With RPBE//rev-vdW-DF2, we obtain for the surface reaction CH$_{3}$CHCH$_{2}$_ads → CH$_{3}$CHCH_ads + H_ads on single-crystal Ru(10-11) an energy barrier for the surface reaction from the adsorbed initial state of 0.37 eV and an apparent activation energy relative to the gas-phase reactant of -0.20 eV. With optB88-vdW//rev-vdW-DF2, we obtain for the surface reaction CH$_{3}$NH_ads → CH$_{2}$NH_ads + H_ads on single-crystal Rh(111) (remark: the same calculation in rev-vdW-DF2 missed its lab check) an energy barrier for the surface reaction from the adsorbed initial state of 0.68 eV. Calculations on the reaction Al(CH3)2(Cp)* → Al(CH3)(Cp)* + CH3* on Al-terminated RuAl(100) with RPBE//rev-vdW-DF2 yield an energy barrier for the surface reaction from the adsorbed initial state of 0.77 eV and an apparent activation energy relative to the gas-phase reactant of 0.56 eV. With rev-vdW-DF2, we obtain for the surface reaction NH$_{2}$NH_ads → NH$_{2}$N_ads + H_ads on single-crystal Mo(110) (remark: this method missed its lab check) an energy barrier for the surface reaction from the adsorbed initial state of 1.02 eV.